Computed values

YLu2TaO7 (space group Cmcm), +2.25% biaxial strain in the (001) plane, other dimensions held / TPSS / calculated lowest direct bandgap: 3.591 eV
SnWO5 (space group C2, No. 5), +3% [010] uniaxial strain / evGW@r2SCAN / calculated lowest direct bandgap: 4.857 eV
InAl7As7P (space group Cm, No. 8), external pressure of 2 GPa / HSE / calculated lowest direct bandgap: 2.076 eV
RbAgHgSe2 (space group I-4m2, No. 119), at the lattice parameters of RbAgHgTe2 / SCAN0 / calculated lowest direct bandgap: 1.496 eV
CS2 (space group Pa-3, No. 205) / HSE06+D3 / calculated lowest direct bandgap: 4.497 eV / directionally averaged hole effective mass (harmonic mean): 2.256 m_e / polycrystalline shear modulus in the Voigt-Reuss-Hill approximation: 1.61 GPa / aggregate Young's modulus Y (VRH): 4.14 GPa / elastic constant C11: 4.76 GPa / elastic constant C12: 2.51 GPa
Si6H16O4P2 (space group P-1, No. 2) / DD-RSH-CAM / calculated lowest direct bandgap: 6.153 eV
C12Cl8N4O2 (space group C2/m, No. 12) / HISS / calculated lowest direct bandgap: 2.311 eV
LaAgSeSO8 (space group P3m1, No. 156), (0001) in-plane biaxial strain of +2.4%, no out-of-plane cell relaxation / HSEsol / calculated lowest direct bandgap: 4.923 eV